Calculated properties

Sn3Ge5Si4 in Pm
functional: LAK
formation energy per atom: 0.12 eV per atom

Sr4RuMnO8 in Cmmm, N at the O position (next to 1 Mn), 1 in 16
functional: PBEsol
remark: not the ground state
substitution energy: 4.21 eV

Ag2CrBr6 in R-3, sheet, 1 layer
functional: optB88-vdW
density of states within about 0.2 eV of the Fermi energy: 1.071 states/eV per atom
spin polarization ratio near the Fermi energy: 17.07 %
maximum local spin moment: 2.882 μ_B

Pt2B in P6_3/mmc, Au at the Pt position, 1 in 16
functional: PBEsol
density of states within about 0.4 eV of the Fermi energy: 0.471 states/eV per atom

Cd4HgSTe4 in R3m, Br at the S position, 1 in 4
functional: MS-B86bl
remark: doubtful: it includes the strain energy of another functional's geometry
substitution energy: 0.22 eV

Ir2CoGa4 in R-3m, neutral Ir-on-Co antisite, 28-atom cell, from the pure elements
functional: r2SCAN
ΔEf: -0.36 eV

AgGeTaO5 in C2/c, neutral interstitial H, 32-atom cell
functional: HSE06
calculated largest spacing between adjacent energy levels near the Fermi level: 3.812 eV
calculated energy separation between the highest filled and lowest empty states: 0.000 eV

Ca2TaPt3Ge4 in C222
functional: HSE06
density of states within about 0.4 eV of the Fermi energy: 0.302 states/eV per atom

ZrNbMo in Imma
functional: HSE06
density of states within about 0.4 eV of the Fermi energy: 0.931 states/eV per atom

InAl2NAs2, (11-20) film, about 8 Å thick (on the ordered crystal's own axes), with Sb for the outermost As
functional: HSE06
electron affinity: 3.88 eV

hexagonal Mn3Ge in P63/mmc
functional: PBEsol
net magnetization: 1.10 μB per atom
observed: Mn3Ge (D0_22, I4/mmm): saturation moment per atom = 0.23 μB (298 K, composition Mn3.4Ge)

barium oxide in P6_3/mmc, (10-10)-oriented surface, 3.9 Å film
functional: vdW-DF2
E_vac − E_VBM: 3.42 eV
observed: BaO (Fm-3m): ionisation energy = 5 eV (photoemission threshold)